Relaxed structures from a DFT study of the etch step (*O)2SiF2 + CF3(g) → (*O)SiF2• + *OCF3 (CF3• breaking the Si-O back bond, from the O side; once the site has reacted with 1 HF) on α-cristobalite SiO2(101) with 4.9 F per nm²

They can include metastable forms, forms that only their symmetry keeps from distorting, and reference structures, such as a clean host or a free molecule. Many lattices were held, and may come from another functional. Learned potentials proposed many of the starting structures, and made any amorphous part.

A slab (1 C, 12 F, 9 H, 56 O and 32 Si atoms, net moment 1 μB), relaxed in r2SCAN+rVV10 with the first 40 atoms held:
110
Lattice="12.8567 0 0 -2.0524 12.6918 0 0 0 25" pbc="T T F"
H 7.08 2.814 6
H 3.353 5.987 6
H -0.375 9.16 6
H 8.755 12.333 6
H 1.73 0.184 6.474
H 10.859 3.357 6.474
H 7.132 6.53 6.474
H 3.405 9.703 6.474
O 5.86 1.102 7.332
O 2.133 4.275 7.332
O 11.262 7.448 7.332
O 7.535 10.621 7.332
Si 6.589 2.542 7.355
Si 2.862 5.715 7.355
Si -0.866 8.888 7.355
Si 8.264 12.061 7.355
Si 2.254 0.295 7.843
O 9.267 0.518 7.774
Si 11.383 3.467 7.843
O 5.539 3.691 7.774
Si 7.656 6.64 7.843
O 1.812 6.864 7.774
Si 3.929 9.813 7.843
O 10.941 10.037 7.774
O 0 2.816 7.898
O 9.129 5.989 7.898
O 5.402 9.162 7.898
O 1.675 12.335 7.898
Si 5.232 0.017 8.345
O 2.383 1.84 8.29
Si 1.505 3.19 8.345
O 11.512 5.013 8.29
Si 10.634 6.363 8.345
O 7.785 8.186 8.29
Si 6.907 9.536 8.345
O 4.058 11.358 8.29
O 7.806 2.577 8.414
O 4.078 5.75 8.414
O 0.351 8.923 8.414
O 9.481 12.096 8.414
Si 9.103 1.717 8.847
Si 5.378 4.892 8.847
Si 1.65 8.067 8.844
Si 10.78 11.239 8.845
O 10.408 2.673 8.867
O 6.683 5.844 8.867
O 2.955 9.019 8.868
O -0.772 12.193 8.867
O 5.263 0.648 9.831
O 1.533 3.817 9.835
O 10.659 6.992 9.834
O 6.926 10.176 9.829
O 8.895 1.124 10.333
O 5.18 4.302 10.337
O 1.441 7.483 10.332
O 10.586 10.648 10.332
O 5.83 8.263 11.246
Si 4.697 0.409 11.317
O 0.175 2.117 11.289
Si 0.941 3.541 11.31
O 9.318 5.323 11.331
Si 10.099 6.74 11.327
Si 6.376 9.796 11.296
O 2.016 11.62 11.402
O 3.54 1.496 11.641
O -0.096 4.71 11.703
O 9.072 7.911 11.736
O 5.152 10.791 11.663
Si 9.494 1.302 11.82
Si 5.763 4.381 11.844
O 3.553 6.979 11.839
Si 2.07 7.618 11.815
Si -1.664 10.82 11.822
O 10.946 0.605 11.924
O 7.247 3.741 11.909
O -0.179 10.186 11.89
O 9.682 2.868 12.192
O -1.537 12.377 12.234
Si 12.459 1.004 12.303
Si 8.751 4.175 12.306
Si 5.073 7.285 12.276
O 2.199 9.162 12.275
Si 1.329 10.513 12.346
O 5.872 0.663 12.385
O 2.137 3.562 12.397
O 5.882 5.904 12.361
O 11.324 6.77 12.38
O 7.575 9.945 12.374
H 4.77 10.644 12.538
Si 3.429 2.669 12.751
O 4.763 3.562 12.8
Si -0.231 5.908 12.777
O 1.095 6.82 12.819
Si 8.893 9.119 12.795
O 10.207 10.047 12.832
O 8.498 0.592 12.864
Si 7.024 0.517 13.479
F 5.073 7.991 13.689
F 12.52 1.598 13.762
F 8.787 4.715 13.783
F 1.344 11.052 13.825
F 3.237 2.028 14.171
F -0.437 5.312 14.213
F 8.688 8.537 14.237
F 4.785 11.822 14.21
F 6.854 1.653 14.546
F 8.955 11.918 14.794
C 10.391 0.27 15.333
F 7.126 12.631 15.748
F 11.102 0.795 16.304

A slab (1 C, 12 F, 9 H, 56 O and 32 Si atoms, net moment 1 μB), relaxed in r2SCAN+rVV10 with the first 40 atoms held:
110
Lattice="12.8567 0 0 -2.0524 12.6918 0 0 0 25" pbc="T T F"
H 7.08 2.814 6
H 3.353 5.987 6
H -0.375 9.16 6
H 8.755 12.333 6
H 1.73 0.184 6.474
H 10.859 3.357 6.474
H 7.132 6.53 6.474
H 3.405 9.703 6.474
O 5.86 1.102 7.332
O 2.133 4.275 7.332
O 11.262 7.448 7.332
O 7.535 10.621 7.332
Si 6.589 2.542 7.355
Si 2.862 5.715 7.355
Si -0.866 8.888 7.355
Si 8.264 12.061 7.355
Si 2.254 0.295 7.843
O 9.267 0.518 7.774
Si 11.383 3.467 7.843
O 5.539 3.691 7.774
Si 7.656 6.64 7.843
O 1.812 6.864 7.774
Si 3.929 9.813 7.843
O 10.941 10.037 7.774
O 0 2.816 7.898
O 9.129 5.989 7.898
O 5.402 9.162 7.898
O 1.675 12.335 7.898
Si 5.232 0.017 8.345
O 2.383 1.84 8.29
Si 1.505 3.19 8.345
O 11.512 5.013 8.29
Si 10.634 6.363 8.345
O 7.785 8.186 8.29
Si 6.907 9.536 8.345
O 4.058 11.358 8.29
O 7.806 2.577 8.414
O 4.078 5.75 8.414
O 0.351 8.923 8.414
O 9.481 12.096 8.414
Si 9.099 1.714 8.847
Si 5.377 4.893 8.846
Si 1.65 8.064 8.841
Si 10.779 11.238 8.845
O 10.406 2.67 8.87
O 6.684 5.842 8.867
O 2.952 9.021 8.867
O -0.775 12.196 8.867
O 1.53 3.897 9.793
O 10.671 7.004 9.829
O 6.944 10.172 9.824
O 5.264 0.622 9.858
O 8.893 1.111 10.34
O 5.185 4.293 10.334
O 1.45 7.452 10.32
O 10.587 10.64 10.329
O 5.784 8.294 11.212
Si 4.591 0.401 11.307
Si 1.045 3.645 11.303
O 9.389 5.318 11.34
Si 10.128 6.754 11.328
Si 6.36 9.817 11.287
O 1.81 11.653 11.305
O 0.475 2.141 11.36
O 11.173 0.714 11.635
O 3.52 1.587 11.596
O 5.179 10.853 11.638
Si 9.68 1.302 11.728
O -0.072 4.721 11.736
O 9.085 7.91 11.737
O 7.313 3.761 11.837
Si 5.828 4.389 11.816
O 3.564 6.965 11.844
Si 2.092 7.62 11.794
Si -1.662 10.784 11.82
O -0.218 10.063 11.911
Si 12.633 1.006 12.25
O 9.745 2.853 12.155
O 2.228 9.183 12.18
O -1.428 12.336 12.213
O 2.309 3.82 12.292
Si 8.809 4.155 12.286
O 5.919 5.919 12.315
Si 5.086 7.293 12.259
Si 1.291 10.482 12.284
O 11.354 6.804 12.378
O 7.546 9.915 12.381
O 5.673 0.497 12.517
H 5.14 11.146 12.557
Si 3.47 2.782 12.691
O 4.89 3.527 12.807
Si -0.208 5.943 12.793
O 1.115 6.857 12.825
Si 8.877 9.114 12.797
O 10.167 10.077 12.832
O 8.912 0.418 12.896
F 12.529 1.525 13.73
F 5.114 7.961 13.686
F 8.823 4.655 13.776
F 1.368 11.025 13.762
C 9.431 0.237 14.124
Si 6.041 0.41 14.069
F 3.126 2.183 14.1
F -0.42 5.362 14.234
F 8.689 8.523 14.238
F 8.4 12.064 14.158
F 4.78 11.752 14.291
F 6.928 1.629 14.484
F 9.79 1.365 14.736
F 4.813 0.365 15.025

A slab (1 C, 12 F, 9 H, 56 O and 32 Si atoms, net moment 1 μB), relaxed in r2SCAN+rVV10 with the first 40 atoms held:
110
Lattice="12.8567 0 0 -2.0524 12.6918 0 0 0 25" pbc="T T F"
H 7.08 2.814 6
H 3.353 5.987 6
H -0.375 9.16 6
H 8.755 12.333 6
H 1.73 0.184 6.474
H 10.859 3.357 6.474
H 7.132 6.53 6.474
H 3.405 9.703 6.474
O 5.86 1.102 7.332
O 2.133 4.275 7.332
O 11.262 7.448 7.332
O 7.535 10.621 7.332
Si 6.589 2.542 7.355
Si 2.862 5.715 7.355
Si -0.866 8.888 7.355
Si 8.264 12.061 7.355
Si 2.254 0.295 7.843
O 9.267 0.518 7.774
Si 11.383 3.467 7.843
O 5.539 3.691 7.774
Si 7.656 6.64 7.843
O 1.812 6.864 7.774
Si 3.929 9.813 7.843
O 10.941 10.037 7.774
O 0 2.816 7.898
O 9.129 5.989 7.898
O 5.402 9.162 7.898
O 1.675 12.335 7.898
Si 5.232 0.017 8.345
O 2.383 1.84 8.29
Si 1.505 3.19 8.345
O 11.512 5.013 8.29
Si 10.634 6.363 8.345
O 7.785 8.186 8.29
Si 6.907 9.536 8.345
O 4.058 11.358 8.29
O 7.806 2.577 8.414
O 4.078 5.75 8.414
O 0.351 8.923 8.414
O 9.481 12.096 8.414
Si 9.103 1.717 8.848
Si 5.378 4.892 8.846
Si 1.65 8.066 8.844
Si 10.78 11.239 8.843
O 10.407 2.674 8.866
O 6.682 5.846 8.867
O 2.954 9.022 8.872
O -0.771 12.193 8.867
O 5.253 0.641 9.836
O 1.528 3.823 9.832
O 10.655 6.992 9.834
O 6.941 10.157 9.833
O 8.898 1.12 10.331
O 5.174 4.295 10.331
O 1.45 7.479 10.333
O 10.59 10.646 10.329
Si 4.695 0.434 11.331
O 0.161 2.155 11.31
Si 0.935 3.574 11.311
O 9.286 5.347 11.336
Si 10.07 6.762 11.321
O 5.71 8.334 11.286
Si 6.327 9.839 11.293
O 2.005 11.644 11.439
O 3.546 1.532 11.644
O 5.128 10.884 11.612
O -0.087 4.762 11.69
O 9.052 7.955 11.696
Si 9.492 1.305 11.821
Si 5.762 4.399 11.835
Si 2.053 7.632 11.825
Si -1.679 10.838 11.823
O 10.948 0.617 11.927
O 7.238 3.748 11.905
O 3.519 6.962 11.902
O -0.198 10.188 11.913
H 4.286 10.481 11.852
O 9.674 2.877 12.173
O 2.219 9.195 12.231
O -1.53 12.399 12.21
Si 12.457 1.023 12.311
Si 8.741 4.181 12.305
O 5.896 5.934 12.312
Si 5.043 7.291 12.315
O 5.87 0.665 12.396
O 2.134 3.598 12.394
O 11.281 6.788 12.39
O 7.529 9.981 12.364
Si 1.309 10.523 12.362
Si 3.426 2.708 12.752
O 4.755 3.608 12.806
Si -0.26 5.943 12.779
O 1.04 6.894 12.833
Si 8.854 9.153 12.766
O 10.161 10.095 12.826
O 8.503 0.584 12.858
Si 7.032 0.528 13.488
F 12.523 1.584 13.779
F 8.785 4.709 13.785
F 5.07 7.93 13.754
F 1.327 11.015 13.855
F 3.229 2.069 14.172
F -0.455 5.324 14.205
F 8.651 8.543 14.196
F 4.799 11.897 14.31
F 6.877 1.734 14.485
C 4.257 0.045 16.123
F 2.94 0.024 16.219
F 2.733 11.613 16.576
F 4.765 1.095 16.746

A slab (1 C, 12 F, 9 H, 56 O and 32 Si atoms, net moment 1 μB), relaxed in r2SCAN+rVV10 with the first 40 atoms held:
110
Lattice="12.8567 0 0 -2.0524 12.6918 0 0 0 25" pbc="T T F"
H 7.08 2.814 6
H 3.353 5.987 6
H -0.375 9.16 6
H 8.755 12.333 6
H 1.73 0.184 6.474
H 10.859 3.357 6.474
H 7.132 6.53 6.474
H 3.405 9.703 6.474
O 5.86 1.102 7.332
O 2.133 4.275 7.332
O 11.262 7.448 7.332
O 7.535 10.621 7.332
Si 6.589 2.542 7.355
Si 2.862 5.715 7.355
Si -0.866 8.888 7.355
Si 8.264 12.061 7.355
Si 2.254 0.295 7.843
O 9.267 0.518 7.774
Si 11.383 3.467 7.843
O 5.539 3.691 7.774
Si 7.656 6.64 7.843
O 1.812 6.864 7.774
Si 3.929 9.813 7.843
O 10.941 10.037 7.774
O 0 2.816 7.898
O 9.129 5.989 7.898
O 5.402 9.162 7.898
O 1.675 12.335 7.898
Si 5.232 0.017 8.345
O 2.383 1.84 8.29
Si 1.505 3.19 8.345
O 11.512 5.013 8.29
Si 10.634 6.363 8.345
O 7.785 8.186 8.29
Si 6.907 9.536 8.345
O 4.058 11.358 8.29
O 7.806 2.577 8.414
O 4.078 5.75 8.414
O 0.351 8.923 8.414
O 9.481 12.096 8.414
Si 9.103 1.717 8.847
Si 5.378 4.891 8.847
Si 1.65 8.067 8.844
Si 10.78 11.239 8.843
O 10.407 2.674 8.866
O 6.682 5.845 8.868
O 2.955 9.021 8.87
O -0.772 12.193 8.867
O 5.262 0.64 9.836
O 1.527 3.822 9.832
O 10.654 6.988 9.836
O 6.936 10.159 9.834
O 8.898 1.119 10.328
O 5.172 4.298 10.334
O 1.446 7.486 10.335
O 10.589 10.644 10.329
Si 4.69 0.422 11.323
O 0.162 2.147 11.306
Si 0.933 3.567 11.31
O 9.288 5.335 11.337
Si 10.07 6.752 11.323
O 5.728 8.312 11.28
Si 6.328 9.824 11.291
O 1.988 11.637 11.416
O 3.544 1.525 11.627
O 5.117 10.858 11.605
O -0.091 4.752 11.692
O 9.049 7.942 11.699
Si 9.491 1.297 11.819
Si 5.756 4.39 11.841
Si 2.05 7.633 11.827
Si -1.683 10.831 11.824
O 10.948 0.612 11.925
O 7.234 3.743 11.91
O 3.517 6.965 11.896
O -0.203 10.179 11.919
H 4.344 10.466 12.027
O 9.667 2.867 12.184
O 2.212 9.193 12.249
O -1.533 12.392 12.214
Si 12.457 1.017 12.309
Si 8.738 4.174 12.309
O 5.883 5.921 12.332
Si 5.042 7.285 12.313
O 5.856 0.643 12.402
O 2.132 3.589 12.393
O 11.281 6.78 12.392
O 7.527 9.965 12.367
Si 1.305 10.525 12.359
Si 3.42 2.69 12.743
O 8.499 0.563 12.846
O 4.752 3.588 12.809
Si -0.26 5.936 12.78
O 1.041 6.884 12.831
Si 8.853 9.14 12.769
O 10.157 10.087 12.825
Si 7.031 0.506 13.479
F 5.064 7.944 13.744
F 12.522 1.583 13.775
F 8.779 4.706 13.788
F 1.332 11.044 13.842
F 3.214 2.03 14.153
F -0.454 5.318 14.207
F 8.654 8.531 14.2
F 4.801 11.873 14.297
F 6.892 1.713 14.479
C 4.958 2.915 16.334
F 4.856 1.635 16.648
F 3.864 3.578 16.674
F 6.032 3.458 16.877

A slab (1 C, 12 F, 9 H, 56 O and 32 Si atoms, net moment 1 μB), relaxed in r2SCAN+rVV10 with the first 40 atoms held:
110
Lattice="12.8567 0 0 -2.0524 12.6918 0 0 0 25" pbc="T T F"
H 7.08 2.814 6
H 3.353 5.987 6
H -0.375 9.16 6
H 8.755 12.333 6
H 1.73 0.184 6.474
H 10.859 3.357 6.474
H 7.132 6.53 6.474
H 3.405 9.703 6.474
O 5.86 1.102 7.332
O 2.133 4.275 7.332
O 11.262 7.448 7.332
O 7.535 10.621 7.332
Si 6.589 2.542 7.355
Si 2.862 5.715 7.355
Si -0.866 8.888 7.355
Si 8.264 12.061 7.355
Si 2.254 0.295 7.843
O 9.267 0.518 7.774
Si 11.383 3.467 7.843
O 5.539 3.691 7.774
Si 7.656 6.64 7.843
O 1.812 6.864 7.774
Si 3.929 9.813 7.843
O 10.941 10.037 7.774
O 0 2.816 7.898
O 9.129 5.989 7.898
O 5.402 9.162 7.898
O 1.675 12.335 7.898
Si 5.232 0.017 8.345
O 2.383 1.84 8.29
Si 1.505 3.19 8.345
O 11.512 5.013 8.29
Si 10.634 6.363 8.345
O 7.785 8.186 8.29
Si 6.907 9.536 8.345
O 4.058 11.358 8.29
O 7.806 2.577 8.414
O 4.078 5.75 8.414
O 0.351 8.923 8.414
O 9.481 12.096 8.414
Si 9.102 1.717 8.846
Si 5.378 4.894 8.846
Si 1.649 8.066 8.846
Si 10.78 11.238 8.847
O 10.407 2.669 8.87
O 6.681 5.847 8.865
O 2.953 9.022 8.864
O -0.772 12.194 8.864
O 5.291 0.622 9.848
O 1.518 3.827 9.83
O 10.646 7.01 9.827
O 6.988 10.144 9.829
O 8.866 1.104 10.329
O 5.18 4.301 10.33
O 1.444 7.483 10.334
O 10.589 10.659 10.338
H 5.394 11.914 10.851
Si 4.664 0.488 11.333
O 0.102 2.216 11.324
Si 0.9 3.621 11.307
O 9.204 5.439 11.328
Si 10.031 6.829 11.308
Si 6.319 9.974 11.292
O 5.548 8.558 11.388
O 1.881 11.749 11.436
O 5.239 11.174 11.452
O 3.588 1.674 11.58
O -0.11 4.831 11.651
O 9.036 8.05 11.659
Si 9.457 1.378 11.82
Si 5.733 4.507 11.838
Si 2.011 7.687 11.837
Si -1.705 10.885 11.84
O 10.9 0.676 11.952
O 7.195 3.832 11.983
O 3.471 7.013 11.962
O -0.234 10.238 11.976
O 9.646 2.961 12.082
O 5.887 6.073 12.201
O 2.163 9.25 12.208
O -1.573 12.456 12.193
Si 12.416 1.075 12.324
Si 8.716 4.257 12.303
O 5.826 0.694 12.424
O 2.085 3.644 12.404
O 11.228 6.826 12.392
Si 4.986 7.398 12.351
O 7.495 10.046 12.398
Si 1.288 10.586 12.377
Si 3.417 2.801 12.732
O 4.696 3.773 12.825
Si -0.302 5.99 12.763
O 0.981 6.958 12.837
Si 8.825 9.212 12.769
O 10.12 10.165 12.845
O 8.444 0.728 12.878
Si 6.984 0.544 13.52
F 12.491 1.622 13.796
F 8.848 4.743 13.792
F 5.057 7.901 13.838
F 1.355 11.074 13.87
F 3.25 2.097 14.125
F -0.495 5.337 14.174
F 8.629 8.554 14.179
F 4.84 11.862 14.266
F 6.782 1.676 14.59
F 8.522 11.963 14.843
C 7.627 12.615 15.577
F 10.13 1.113 15.926
F 7.262 11.907 16.624

A slab (1 C, 12 F, 9 H, 56 O and 32 Si atoms, net moment 1 μB), relaxed in r2SCAN+rVV10 with the first 40 atoms held:
110
Lattice="12.8567 0 0 -2.0524 12.6918 0 0 0 25" pbc="T T F"
H 7.08 2.814 6
H 3.353 5.987 6
H -0.375 9.16 6
H 8.755 12.333 6
H 1.73 0.184 6.474
H 10.859 3.357 6.474
H 7.132 6.53 6.474
H 3.405 9.703 6.474
O 5.86 1.102 7.332
O 2.133 4.275 7.332
O 11.262 7.448 7.332
O 7.535 10.621 7.332
Si 6.589 2.542 7.355
Si 2.862 5.715 7.355
Si -0.866 8.888 7.355
Si 8.264 12.061 7.355
Si 2.254 0.295 7.843
O 9.267 0.518 7.774
Si 11.383 3.467 7.843
O 5.539 3.691 7.774
Si 7.656 6.64 7.843
O 1.812 6.864 7.774
Si 3.929 9.813 7.843
O 10.941 10.037 7.774
O 0 2.816 7.898
O 9.129 5.989 7.898
O 5.402 9.162 7.898
O 1.675 12.335 7.898
Si 5.232 0.017 8.345
O 2.383 1.84 8.29
Si 1.505 3.19 8.345
O 11.512 5.013 8.29
Si 10.634 6.363 8.345
O 7.785 8.186 8.29
Si 6.907 9.536 8.345
O 4.058 11.358 8.29
O 7.806 2.577 8.414
O 4.078 5.75 8.414
O 0.351 8.923 8.414
O 9.481 12.096 8.414
Si 5.377 4.892 8.849
Si 1.649 8.063 8.844
Si 10.775 11.238 8.843
Si 9.101 1.711 8.854
O 10.404 2.673 8.868
O 6.681 5.847 8.868
O 2.949 9.027 8.868
O -0.772 12.192 8.869
O 1.536 3.885 9.798
O 10.67 6.991 9.834
O 6.958 10.189 9.822
O 5.252 0.629 9.854
O 8.9 1.098 10.339
O 5.193 4.295 10.34
O 1.465 7.449 10.323
O 10.562 10.638 10.321
Si 1.135 3.576 11.324
O 9.559 5.156 11.318
Si 10.188 6.644 11.337
O 5.736 8.454 11.345
Si 6.456 9.923 11.348
Si 4.721 0.404 11.351
O 0.667 2.037 11.384
O 11.251 0.764 11.49
O 2.007 11.644 11.493
Si 9.71 1.189 11.736
O -0.112 10.09 11.702
O 3.701 1.563 11.801
O 7.357 3.791 11.78
Si 5.886 4.443 11.799
O -0.016 4.592 11.816
O 3.61 6.945 11.811
Si 2.127 7.578 11.793
O 9.084 7.714 11.817
Si -1.602 10.715 11.779
Si 12.671 0.959 12.22
O 6.007 5.993 12.232
O 2.267 9.132 12.223
O 6.053 0.495 12.344
O 9.684 2.707 12.29
O 2.428 3.816 12.257
Si 8.857 4.079 12.29
Si 5.101 7.32 12.293
O 7.762 9.914 12.314
Si 1.331 10.434 12.317
O -1.453 12.25 12.268
O 11.44 6.733 12.351
O 9.094 0.169 12.827
Si 3.586 2.842 12.796
Si -0.146 5.863 12.814
O 1.182 6.773 12.817
Si 8.995 8.998 12.801
O 10.375 9.826 12.784
O 4.985 3.627 12.863
C 6.003 0.135 13.627
F 12.484 1.535 13.673
F 8.833 4.665 13.75
F 5.068 7.858 13.773
F 1.18 10.849 13.825
F 4.194 11.499 13.776
F 4.806 0.362 14.189
F 3.186 2.385 14.24
F 9.037 11.892 14.168
F 6.909 0.797 14.348
F -0.372 5.348 14.277
F 8.741 8.507 14.267
Si 7.541 12.379 14.298
O 6.745 11.139 14.912
H 5.797 11.156 15.046
F 9.6 0.947 15.24

A slab (1 C, 12 F, 9 H, 56 O and 32 Si atoms, net moment 1 μB), relaxed in r2SCAN+rVV10 with the first 40 atoms held:
110
Lattice="12.8567 0 0 -2.0524 12.6918 0 0 0 25" pbc="T T F"
H 7.08 2.814 6
H 3.353 5.987 6
H -0.375 9.16 6
H 8.755 12.333 6
H 1.73 0.184 6.474
H 10.859 3.357 6.474
H 7.132 6.53 6.474
H 3.405 9.703 6.474
O 5.86 1.102 7.332
O 2.133 4.275 7.332
O 11.262 7.448 7.332
O 7.535 10.621 7.332
Si 6.589 2.542 7.355
Si 2.862 5.715 7.355
Si -0.866 8.888 7.355
Si 8.264 12.061 7.355
Si 2.254 0.294 7.843
O 9.266 0.518 7.774
Si 11.383 3.467 7.843
O 5.539 3.691 7.774
Si 7.656 6.64 7.843
O 1.812 6.864 7.774
Si 3.929 9.813 7.843
O 10.942 10.037 7.774
O 0 2.816 7.898
O 9.129 5.989 7.898
O 5.402 9.162 7.898
O 1.675 12.335 7.898
Si 5.232 0.017 8.345
O 2.383 1.84 8.29
Si 1.505 3.19 8.345
O 11.512 5.013 8.29
Si 10.634 6.363 8.345
O 7.785 8.186 8.29
Si 6.907 9.536 8.345
O 4.058 11.358 8.29
O 7.806 2.577 8.414
O 4.078 5.75 8.414
O 0.351 8.923 8.414
O 9.48 12.096 8.414
Si 9.101 1.714 8.85
Si 5.376 4.891 8.85
Si 1.65 8.064 8.844
Si 10.778 11.24 8.844
O 10.406 2.672 8.87
O 6.682 5.843 8.868
O 2.951 9.024 8.866
O -0.773 12.196 8.867
O 1.515 3.906 9.784
O 10.665 6.996 9.832
O 6.991 10.169 9.821
O 5.238 0.632 9.857
O 8.894 1.115 10.341
O 5.18 4.29 10.338
O 1.46 7.455 10.324
O 10.588 10.649 10.328
Si 1.086 3.629 11.305
O 9.478 5.228 11.337
Si 10.151 6.696 11.332
O 5.769 8.367 11.266
Si 6.412 9.851 11.296
Si 4.691 0.438 11.357
O 0.595 2.098 11.385
O 11.214 0.762 11.546
O 1.978 11.679 11.508
Si 9.689 1.246 11.742
O 5.227 10.865 11.682
O 3.634 1.583 11.776
O 7.325 3.774 11.8
Si 5.85 4.421 11.809
O -0.058 4.662 11.776
O 3.589 6.954 11.827
Si 2.112 7.602 11.798
O 9.064 7.804 11.771
O -0.132 10.119 11.807
Si -1.614 10.762 11.802
H 5.458 11.772 11.917
Si 12.647 1.001 12.241
O 2.385 3.869 12.226
O 2.256 9.155 12.215
O 6.02 0.606 12.342
O 9.696 2.773 12.262
Si 8.817 4.117 12.297
O 5.974 5.962 12.261
Si 5.097 7.309 12.272
O 7.657 9.941 12.342
O -1.455 12.306 12.262
O 11.391 6.78 12.363
Si 1.342 10.466 12.355
O 8.986 0.27 12.83
Si 3.51 2.861 12.773
Si -0.184 5.911 12.802
O 1.145 6.816 12.82
Si 8.94 9.061 12.781
O 10.291 9.93 12.793
O 4.927 3.611 12.859
C 6.038 0.585 13.686
F 12.48 1.568 13.698
F 5.103 7.909 13.727
F 8.793 4.673 13.768
F 1.272 10.889 13.867
F 4.557 12.147 14.147
F 4.808 0.624 14.216
F 6.732 1.616 14.16
F 3.043 2.422 14.202
F 8.701 8.539 14.242
F 8.916 11.982 14.208
F -0.408 5.365 14.254
Si 7.349 12.266 14.259
F 9.177 0.645 15.402

A slab (1 C, 12 F, 9 H, 56 O and 32 Si atoms, net moment 1 μB), relaxed in r2SCAN+rVV10 with the first 40 atoms held:
110
Lattice="12.8567 0 0 -2.0524 12.6918 0 0 0 25" pbc="T T F"
H 7.08 2.814 6
H 3.353 5.987 6
H -0.375 9.16 6
H 8.755 12.333 6
H 1.73 0.184 6.474
H 10.859 3.357 6.474
H 7.132 6.53 6.474
H 3.405 9.703 6.474
O 5.86 1.102 7.332
O 2.133 4.275 7.332
O 11.262 7.448 7.332
O 7.535 10.621 7.332
Si 6.589 2.542 7.355
Si 2.862 5.715 7.355
Si -0.866 8.888 7.355
Si 8.264 12.061 7.355
Si 2.254 0.295 7.843
O 9.267 0.518 7.774
Si 11.383 3.467 7.843
O 5.539 3.691 7.774
Si 7.656 6.64 7.843
O 1.812 6.864 7.774
Si 3.929 9.813 7.843
O 10.941 10.037 7.774
O 0 2.816 7.898
O 9.129 5.989 7.898
O 5.402 9.162 7.898
O 1.675 12.335 7.898
Si 5.232 0.017 8.345
O 2.383 1.84 8.29
Si 1.505 3.19 8.345
O 11.512 5.013 8.29
Si 10.634 6.363 8.345
O 7.785 8.186 8.29
Si 6.907 9.536 8.345
O 4.058 11.358 8.29
O 7.806 2.577 8.414
O 4.078 5.75 8.414
O 0.351 8.923 8.414
O 9.481 12.096 8.414
Si 5.375 4.891 8.846
Si 1.647 8.058 8.845
Si 10.773 11.237 8.844
Si 9.104 1.714 8.857
O 10.407 2.669 8.852
O 6.678 5.847 8.862
O 2.95 9.02 8.869
O -0.774 12.185 8.865
H 5.537 12.377 9.615
O 1.592 3.9 9.792
O 10.747 7.047 9.802
O 5.203 0.61 9.86
O 6.938 10.137 9.852
O 5.183 4.289 10.331
O 1.448 7.405 10.306
O 10.499 10.67 10.328
O 9 1.18 10.396
O 9.139 5.585 11.191
Si 4.624 0.337 11.345
O 0.477 2.123 11.257
Si 1.092 3.611 11.292
Si 10.122 6.858 11.269
O 1.782 11.617 11.34
O 5.632 8.465 11.372
Si 6.398 9.889 11.353
O 9.228 8.132 11.647
O -0.044 4.673 11.708
O 3.642 1.546 11.758
Si 9.759 1.592 11.758
O 9.904 3.197 11.817
O 7.319 3.808 11.838
Si 5.83 4.441 11.808
Si 2.022 7.582 11.807
O -0.295 10.026 11.781
Si -1.693 10.825 11.792
O 5.396 11.081 11.773
O 11.167 0.829 11.885
O 3.511 6.965 11.913
Si 8.809 4.337 12.138
O -1.39 12.369 12.144
O 5.928 5.997 12.229
O 2.092 9.142 12.176
Si -0.143 1.054 12.276
O 2.311 3.72 12.344
Si 5.023 7.323 12.333
Si 1.178 10.452 12.282
O 11.279 6.683 12.375
O 7.581 9.95 12.443
O 5.81 0.266 12.458
Si 3.541 2.779 12.8
O 4.902 3.63 12.843
Si -0.255 5.86 12.781
O 1.039 6.813 12.823
Si 8.945 9.196 12.82
O 10.168 10.235 12.911
Si 4.582 11.692 13.013
O 8.848 1.149 13.056
F 8.927 4.776 13.644
F 3.602 10.596 13.571
F 0.007 1.601 13.741
F 5.067 7.85 13.814
F 1.034 10.988 13.754
F 3.263 2.232 14.242
F -0.465 5.255 14.21
F 8.79 8.473 14.201
C 9.308 1.301 14.328
F 5.446 12.014 14.27
F 10.228 2.288 14.407
F 9.901 0.19 14.768
F 8.311 1.622 15.138
